Simulation summary

Calculations on Ga4AsSb3 (Amm2) (on the lattice of In4AsSb3) with HSE06 hybrid DFT yield a calculated bandgap of 0.0 eV. In the lab, unstrained GaAs0.25Sb0.75 (alloy, F-43m) shows a band gap of 0.68 eV (polycrystal, 300 K, optical).
Calculations on D1a WNi4 with HSE06 hybrid DFT yield a frequency of the lowest Γ-point optical mode (negative values denote imaginary frequencies) of 164.7 1/cm.
Calculations on C40 TaGe2 with OFR2 yield a near-Fermi-level density of states (DOS, window half-width ≈ 0.2 eV) of 0.354 states/eV per atom.
With SCAN0, we obtain for In3AlP2Sb2 (Pmm2) a calculated direct band gap of 1.564 eV.
Calculations on BaMgGa (P4/nmm) with MACE-MPA-0 (machine-learned potential) yield a frequency of the lowest Γ-point optical mode (negative values denote imaginary frequencies) of 61.57 1/cm.
Calculations on Sr2TaNbO7 (Cm) with r2SCAN meta-GGA yield a formation energy of -3.2 eV/atom.
Calculations on CuSc2ZrO (P4/mmm) with GGA-PBEsol yield a frequency of the lowest Γ-point optical mode (negative values denote imaginary frequencies) of 103.0 1/cm.
Calculations on LaScO2S (P4mm) with PET-OMat-S (machine-learned potential) yield a stiffness matrix element C44 of 20.54 GPa, a ν (Hill average) of 0.323, a polycrystalline longitudinal sound velocity of 5.589 km s⁻¹, a vt (polycrystal) of 2.857 km s⁻¹ and a Debye temperature ΘD from the average sound velocity of 359.8 K.
With r2SCAN meta-GGA, we obtain for SrHgSn (P6_3mc) (uniaxially strained by +1% along [0001]) a lattice constant a of 4.918 angstrom, a c lattice constant of 8.441 angstrom, a D_calc of 7.642 g/cm^3, an average nearest-neighbor distance ⟨dNN⟩ of 3.050 angstrom, a shortest Sr–neighbor distance in the first coordination shell of 3.334 angstrom and a longest Sr–neighbour distance in the first coordination sphere of 4.220 angstrom.
Calculations on Ca2Au2PSb (P3m1) (under 3 GPa) with MS2 yield a calculated bandgap of 0.0 eV.
With r2SCAN+SOC, we obtain for ZrVGa (I4/mmm) a formation energy of -0.4 eV/atom.
With HSE06 hybrid DFT, we obtain for ScGe (Cmcm) a frequency of the lowest Γ-point optical mode (negative values denote imaginary frequencies) of 115.6 1/cm.
Calculations on SrCuSi (P6_3/mmc) with GGA-PBEsol yield a basal-plane ρe-ph at room temperature of 15.58 μΩ cm, a c-axis resistivity due to electron-phonon scattering at room temperature of 348.4 μΩ cm, a total EPC strength λ of 0.390 and a mean free path of electrons at room temperature of 6.558 nm.
Calculations on IrSbP (P2_1/c) (+1.5% (001) biaxial strain) with r2SCAN meta-GGA yield a longest P–neighbour distance in the first coordination sphere of 2.583 angstrom and a relative change in the (001) interplanar spacing of -0.721 %.
With vdW-DF2, we obtain for BaCaAuAg (Amm2) (remark: doubtful: it includes the strain energy of another functional's geometry) a formation energy of -0.7 eV/atom.
Calculations on Zr2AuZn (I4/mmm) with PET-OMat-S (machine-learned potential) yield a formation energy of -0.4 eV/atom.
Calculations on YTiF6 (Fm-3m) with GGA-PBEsol (remark: without LO-TO splitting) yield a highest optical phonon frequency at Γ of 610 1/cm.
Calculations on WPt (P4/nmm) with HSEsol yield a bulk modulus K of 320 GPa.
With OFR2, we obtain for HfZrCTe (P63mc) a near-Fermi-level density of states (DOS, window half-width ≈ 0.2 eV) of 0.231 states/eV per atom.
Calculations on MgZr2N (C2/m) with OFR2 yield a near-Fermi-level density of states (DOS, window half-width ≈ 0.4 eV) of 0.577 states/eV per atom.
With HSE06 hybrid DFT, we obtain for Cd2MnTe3 (P6_3mc) (remark: not the ground state) a formation energy of -0.6 eV/atom.
Calculations on CaAs3 (C2/m) with GGA-PBEsol yield a frequency of the lowest Γ-point optical mode (negative values denote imaginary frequencies) of 54.18 1/cm.
Calculations on YCoH6 (R-3m) with SevenNet-l3i5 (machine-learned potential) yield a bulk modulus K of 93 GPa.
Calculations on ordered LiCl0.5Br0.5 (P-4m2) (under 0.5 GPa) with HSE06+BSE yield an exciton binding energy (lowest direct state) of 0.820 eV, an E_opt (first bright exciton) of 5.551 eV and a BSE refractive index at 589 nm of 1.825.